DFT results

Crystal & Space group & Case & Functional & Remark & Surface energy σ [J/m²] \\
\hline
Ni1 O3 Sr1 & Pnma & (001) surface plane, no spin & r²SCAN & - & 0.8 \\
As3 Co1 Mn2 & P63/mmc & (10-16) surface plane & r²SCAN & - & 1.0 \\
Be4GeAs4 & P-43m & (111) surface & r²SCAN & perhaps lowered by a distortion & 0.6 \\
Li2H4TeO6 & C2/m & (110) surface & r2SCAN+rVV10 & - & 0.2 \\
As1 Rh2 Sn1 & P21 & (10-2) surface plane & r2SCAN+rVV10 & - & 1.0 \\
Hf & P6/mmm & (11-22) surface plane & r²SCAN & - & 2.0 \\
Ge1 N1 Zr3 & Cmcm & (132) surface plane & r²SCAN & - & 2.0 \\
Ge1 Li20 O40 Si8 Sr10 & P1 & (110) surface plane & r²SCAN & - & 1.0 \\